DFT results

formula & symmetry & system & method & remark & result \\
\hline
N$_{2}$NbTa (11-20) & P-6m2 & 8.8 Å slab & vdW-DF-cx & - & density of states within about 0.2 eV of the Fermi level 0.525 states/eV per atom \\
BiSb3Se3Te3 & Cm & neutral Bi-on-Sb antisite (site 2 of 3), 30-atom cell, from the pure elements & PET-OMat-S+D3(BJ) (machine-learned potential) & - & formation energy -0.3 eV \\
C$_{3}$N$_{3}$Nb$_{2}$Zr$_{4}$ & P-3m1 & - & LDA (VWN) & - & density of states within about 0.4 eV of the Fermi level 0.297 states/eV per atom \\
Ti2AgIn & P4mm & - & RPBE & - & density of states within about 0.2 eV of the Fermi level 0.993 states/eV per atom; mean Fermi velocity 2.579 10⁵ m/s \\
SiO$_{2}$ (silica) & C222$_{1}$ & (110)-oriented surface, 4.4 Å slab & r2SCAN meta-GGA & - & mean distance to the nearest neighbour 1.623 Å; distance between the film's outermost nuclei 2.234 Å; shortest distance between two atoms 1.604 Å \\
L12 Pd$_{3}$Ti & - & neutral point defect Ti$_\text{Pd}$, supercell size: 32 atoms, chemical potential limit: Ti-rich & SevenNet-0 (machine-learned potential) & - & formation energy -0.9 eV \\
Pt$_{4}$SSe$_{7}$ & - & neutral point defect Pt$_\text{Se}$ (site 1 of 5) in a sheet, 24-atom supercell, elemental reference states & DFT (PBE) & - & formation energy 2.0 eV \\
Cr$_{3}$Si (trichromium silicide) & Fm-3m & (110)-oriented surface, 8.0 Å slab & DFT (PBE) & doubtful & density of states within about 0.2 eV of the Fermi level 0.878 states/eV per atom; spin polarisation near the Fermi level -14.30 %; largest spin moment on one atom 2.170 μB \\
MoN$_{2}$W & P6$_{3}$/mmc & neutral point defect Vac$_\text{N}$, 32-atom supercell, elemental reference states & DFT (PBE) & doubtful: it includes the strain energy of another functional's geometry & formation energy 1.7 eV \\
permingeatite (Cu$_{3}$SbSe$_{4}$) & - & point defect W$_\text{Sb}$, 1 of 4 replaced & r2SCAN meta-GGA & - & density of states within about 0.4 eV of the Fermi level 0.289 states/eV per atom \\
Mg4ZnO5 & R-3m & In substituting for Zn, 1 in 4 & HSE03 & - & calculated widest gap near the Fermi level 3.760 eV; calculated gap between filled and empty levels 0.000 eV \\
AgLiO$_{6}$Ta$_{2}$ & R32 & - & r2SCAN meta-GGA & - & mean electron effective mass 0.63 electron masses \\